Formula, Case, Theory, Remark, Result
non-crystalline Ga2O3, "Ga atom (bonded to 5 O; 3.26 Å from the defect) at an O vacancy holding one H (charge -1; as H on metal; the missing O was bonded to 3 Ga; nearest metals Ga at 1.7 Å, Ga at 1.9 Å, Ga at 2.3 Å, Ga at 3.4 Å and Ga at 3.6 Å)", HSE06 on r2SCAN geometries, "such values missed their lab check; a learned potential made the glass; metals trap two of the electrons, and in HSE06 such forms are almost never as stable as charge +1", ⁷¹Ga quadrupole coupling constant (C_Q) -21.9 MHz
"indium gallium oxide (amorphous, 1 In per 1 Ga)", "Ga atom (bonded to 4 O; 3.81 Å from the defect) at an O vacancy (charge +2; the missing O was bonded to 1 In and 2 Ga; nearest metals Ga at 1.9 Å, In at 2.5 Å, Ga at 2.7 Å, In at 3.4 Å and Ga at 3.5 Å)", LAK on r2SCAN geometries, such values missed their lab check; a learned potential made the glass; includes a lasting rearrangement of the glass, ⁷¹Ga quadrupole coupling constant (C_Q) 22.7 MHz
a-In–Ga–Zn–O with cation ratio In:Ga:Zn = 1:2:1, "Ga atom (bonded to 4 O at 1.83 to 1.85 Å), non-defective cell, melt-quench realization 1", HSE06 on r2SCAN geometries, such values missed their lab check; a learned potential made the glass, ⁷¹Ga quadrupole coupling constant (C_Q) 11.4 MHz
"gallium zinc oxide (amorphous, 1 Ga per 5 Zn)", "Ga atom (bonded to 4 O; 3.92 Å from the defect) at interstitial H (charge -1; as H on metal; nearest metals Zn at 1.6 Å, Zn at 2.7 Å, Zn at 2.8 Å, Zn at 3.0 Å and Zn at 3.2 Å)", LAK on r2SCAN geometries, such values missed their lab check; a learned potential made the glass; usually not the lowest form at this charge; includes a lasting rearrangement of the glass, ⁷¹Ga quadrupole coupling constant (C_Q) 22.8 MHz
amorphous InGaZnO4 (cooled at 270 K/ps), "Ga atom (bonded to 5 O; 3.54 Å from the defect) at interstitial H (charge +1; as a hydroxyl; nearest metals Ga at 2.3 Å, Ga at 2.5 Å, In at 3.2 Å, Ga at 3.4 Å and In at 3.5 Å)", LAK on r2SCAN geometries, such values missed their lab check; a learned potential made the glass; includes a lasting rearrangement of the glass, ⁷¹Ga quadrupole coupling constant (C_Q) 18.4 MHz
amorphous Ga-Zn oxide (Ga:Zn = 1:2), "Ga atom (bonded to 4 O; 3.19 Å from the defect) at an O vacancy holding one H (charge +1; as H on metal; the missing O was bonded to 2 Ga and 1 Zn; nearest metals Ga at 1.8 Å, Zn at 1.9 Å, Zn at 2.5 Å, Ga at 3.2 Å and Zn at 3.6 Å)", LAK on r2SCAN geometries, such values missed their lab check; a learned potential made the glass; includes a lasting rearrangement of the glass, ⁷¹Ga quadrupole coupling constant (C_Q) -25.3 MHz
a-In–Ga–Zn–O with cation ratio In:Ga:Zn = 1:4:1, "Ga atom (bonded to 4 O at 1.83 to 1.88 Å), non-defective cell, melt-quench realization 1", LAK on r2SCAN geometries, such values missed their lab check; a learned potential made the glass, ⁷¹Ga quadrupole coupling constant (C_Q) 13.8 MHz
a-In–Ga–Zn–O with cation ratio In:Ga:Zn = 1:3:2, "Ga atom (bonded to 4 O; 3.68 Å from the defect) at interstitial H (charge -1; as H on metal; nearest metals Ga at 1.6 Å, Ga at 2.5 Å, Zn at 2.8 Å, Zn at 2.9 Å and Zn at 3.4 Å)", r2SCAN, such values missed their lab check; a learned potential made the glass; usually not the lowest form at this charge; includes a lasting rearrangement of the glass, ⁷¹Ga quadrupole coupling constant (C_Q) 19.6 MHz; EFG asymmetry parameter η 0.56
a-In–Ga–Zn–O with cation ratio In:Ga:Zn = 3:1:2, "Ga atom (bonded to 4 O at 1.84 to 1.91 Å), non-defective cell, melt-quench realization 2", r2SCAN, such values missed their lab check; a learned potential made the glass, ⁷¹Ga quadrupole coupling constant (C_Q) 28.4 MHz; EFG asymmetry parameter η 0.57
amorphous Ga-Zn oxide (Ga:Zn = 2:1), "Ga atom (bonded to 4 O; 3.31 Å from the defect) at an O vacancy holding one H (charge -1; as H on metal; the missing O was bonded to 3 Ga; nearest metals Ga at 1.9 Å, Ga at 1.9 Å, Ga at 2.3 Å, Zn at 3.2 Å and Ga at 3.3 Å)", r2SCAN, "such values missed their lab check; a learned potential made the glass; metals trap two of the electrons, and in HSE06 such forms are almost never as stable as charge +1", ⁷¹Ga quadrupole coupling constant (C_Q) -13.0 MHz; EFG asymmetry parameter η 0.42
a-In–Ga–Zn–O with cation ratio In:Ga:Zn = 2:1:2, "Ga atom (bonded to 5 O; 3.26 Å from the defect) at interstitial H (charge -1; as H on metal; nearest metals Ga at 1.7 Å, Ga at 1.8 Å, In at 2.7 Å, Zn at 3.0 Å and Ga at 3.3 Å)", LAK on r2SCAN geometries, such values missed their lab check; a learned potential made the glass; usually not the lowest form at this charge, ⁷¹Ga quadrupole coupling constant (C_Q) 9.1 MHz
"gallium zinc oxide (amorphous, 5 Ga per 1 Zn)", "Ga atom (bonded to 4 O at 1.79 to 1.87 Å), non-defective cell, melt-quench realization 2", r2SCAN with semicore states, such values missed their lab check; a learned potential made the glass, ⁷¹Ga quadrupole coupling constant (C_Q) -20.2 MHz
"indium gallium oxide (amorphous, 2 In per 1 Ga)", "Ga atom (bonded to 5 O; 2.49 Å from the defect) at interstitial H (charge +1; as a hydroxyl; nearest metals Ga at 2.5 Å, Ga at 2.6 Å, In at 2.7 Å, In at 2.8 Å and In at 2.9 Å)", r2SCAN, such values missed their lab check; a learned potential made the glass, ⁷¹Ga quadrupole coupling constant (C_Q) 10.2 MHz; EFG asymmetry parameter η 0.85
a-In–Ga–Zn–O with cation ratio In:Ga:Zn = 3:2:1, "Ga atom (bonded to 4 O; 3.92 Å from the defect) at an O vacancy holding one H (charge -1; as H on metal; the missing O was bonded to 3 In and 1 Ga; nearest metals Ga at 2.0 Å, In at 2.3 Å, In at 2.3 Å, In at 2.8 Å and Zn at 3.5 Å)", r2SCAN, "such values missed their lab check; a learned potential made the glass; it may ionize in a larger cell; metals trap two of the electrons, and in HSE06 such forms are almost never as stable as charge +1; includes a lasting rearrangement of the glass", ⁷¹Ga quadrupole coupling constant (C_Q) 13.1 MHz; EFG asymmetry parameter η 0.73
amorphous In-Ga-Zn oxide (In:Ga:Zn = 2:1:1), "Ga atom (bonded to 4 O; 2.41 Å from the defect) at interstitial H (charge +1; as a hydroxyl; nearest metals Ga at 2.4 Å, In at 2.5 Å, Zn at 2.6 Å, In at 2.6 Å and Zn at 3.0 Å)", r2SCAN, such values missed their lab check; a learned potential made the glass, ⁷¹Ga quadrupole coupling constant (C_Q) 10.7 MHz; EFG asymmetry parameter η 0.54
a-In–Ga–Zn–O with cation ratio In:Ga:Zn = 1:1:2, "Ga atom (bonded to 4 O; 3.75 Å from the defect) at an O vacancy holding one H (charge -1; as H on metal; the missing O was bonded to 2 Ga and 1 Zn; nearest metals In at 1.8 Å, Zn at 2.1 Å, Ga at 2.7 Å, In at 3.0 Å and Ga at 3.1 Å)", HSE06 on r2SCAN geometries, "such values missed their lab check; a learned potential made the glass; it may ionize in a larger cell; metals trap two of the electrons, and in HSE06 such forms are almost never as stable as charge +1; the sign means little, as η is near 1", ⁷¹Ga quadrupole coupling constant (C_Q) 17.2 MHz
a-In–Ga–Zn–O with cation ratio In:Ga:Zn = 4:2:3, "Ga atom (bonded to 4 O; 3.15 Å from the defect) at an O vacancy holding one H (charge -1; as H on metal; the missing O was bonded to 2 In and 1 Ga; nearest metals In at 1.9 Å, In at 2.1 Å, Ga at 2.9 Å, In at 3.1 Å and Ga at 3.2 Å)", HSE06 on r2SCAN geometries, "such values missed their lab check; a learned potential made the glass; it may ionize in a larger cell; metals trap two of the electrons, and in HSE06 such forms are almost never as stable as charge +1; includes a lasting rearrangement of the glass; the sign means little, as η is near 1", ⁷¹Ga quadrupole coupling constant (C_Q) -17.4 MHz
"gallium zinc oxide (amorphous, 1 Ga per 1 Zn)", "Ga atom (bonded to 4 O; 3.70 Å from the defect) at interstitial H (charge -1; as a hydroxyl; nearest metals Ga at 2.3 Å, Zn at 2.5 Å, Zn at 2.8 Å, Zn at 2.9 Å and Zn at 3.0 Å)", LAK on r2SCAN geometries, "such values missed their lab check; a learned potential made the glass; metals trap two of the electrons, and in HSE06 such forms are almost never as stable as charge +1; includes a lasting rearrangement of the glass; the sign means little, as η is near 1", ⁷¹Ga quadrupole coupling constant (C_Q) 20.0 MHz
a-In–Ga–Zn–O with cation ratio In:Ga:Zn = 5:1:3, "Ga atom (with a share of the trapped electrons; neighbours O at 1.85, 1.89 and 1.90 Å; nearest metal In at 2.67 Å; 5.32 Å from the defect) at interstitial H (charge -1; as a hydroxyl; nearest metals Ga at 2.4 Å, In at 2.4 Å, In at 2.7 Å, Ga at 2.9 Å and In at 2.9 Å)", LAK on r2SCAN geometries, "such values missed their lab check; a learned potential made the glass; the structure isn't a minimum in HSE06; metals trap two of the electrons, and in HSE06 such forms are almost never as stable as charge +1; includes a lasting rearrangement of the glass", ⁷¹Ga quadrupole coupling constant (C_Q) 22.4 MHz; EFG asymmetry parameter η 0.46